First-principles data

Crystal; Symmetry; System; Method; Result
L21 Zn2AuAg; -; -; anisotropic Eliashberg theory in r2SCAN; Tc within anisotropic Migdal-Eliashberg theory at the r2SCAN level 0.4 K
GaRbTe2; C2/c; -; r2SCAN+rVV10; calculated lowest direct bandgap 1.92 eV
AlBeAsTe; R3m; -; DD-r2SCANH with spin-orbit coupling; calculated E_gap 2.4 eV
(11-20)-oriented Zn4MgTe5 surface; P3m1; -; r2SCAN+rVV10; surface energy per unit area 0.4 J/m2
(113)-oriented CuCo3Fe8 surface; P4/mmm; -; r2SCAN; surface energy per unit area 2.5 J/m2
AlNaSb4; Pnma; -; HSE06; calculated lowest direct bandgap 0.71 eV
(130)-oriented PdCaO3 surface; Cmcm; -; r2SCAN; surface energy per unit area 1.3 J/m2
AlScTeO6; P4_2nm; temperature: 300; Boltzmann equation in PET-MAD, on a structure that the potential relaxed and DFT didn't; "ratio of coherences' conductivity κ_C to total lattice thermal conductivity at 300 K (Boltzmann equation, machine-learned force field) 2.70 %; 4ph share of the total scattering rate of heat-carrying phonons at 300 K (phonon BTE with an ML potential) 2.6 %; phonon MFP at 50% of cumulative κ_L at 300 K from the Boltzmann transport equation with an MLIP 46.6 nm; a-axis lattice thermal conductivity at 300 K (BTE, machine-learned potential) 16.34 W/m·K; bb component of the lattice thermal conductivity tensor at 300 K (BTE with MLIP force constants) 16.34 W/m·K; lattice thermal conductivity along [001] at 300 K obtained by solving the BTE with MLIP force constants 14.86 W/m·K"